Q: What does HSE06 on r2SCAN geometries give for an O atom (bonded to 3 In; 3.17 Å from the defect) at an O vacancy (charge +2; the missing O was bonded to 3 In and 1 Zn; nearest metals In at 2.1 Å, Zn at 2.2 Å, In at 2.4 Å, In at 2.9 Å and Ga at 3.0 Å) in InGaZnO4 in the amorphous phase (remark: such values missed their lab check; a learned potential made the glass)?
A: The C_Q (e²qQ/h) of ¹⁷O is 6.05 MHz.